{"compound": "hexagonal NbWAl", "space_group": "No. 187", "method": "MACE-MPA-0 (machine-learned potential)", "ΔEf [eV per atom]": 0.11}
{"compound": "TaSi5C6", "space_group": "P3m1", "method": "r2SCAN+rVV10", "ΔEf [eV per atom]": -0.21}
{"compound": "monoclinic ordered In0.375Al0.625N", "space_group": "No. 6", "method": "SevenNet-0 (machine-learned potential)", "ΔEf [eV per atom]": -0.79}
{"compound": "K2NiF4-type Ca2SiO4", "space_group": "I4/mmm", "method": "r2SCAN", "ΔEf [eV per atom]": -3.21, "experimental value": "Ca2SiO4 (phase not stated): formation enthalpy -2315.2 kJ/mol (298 K)"}